DFT results

Calculations on Fe₇Ni₃ (space group C2/m) (treated as non-magnetic) with r2SCAN yield a calculated energy band gap of 0.00 eV.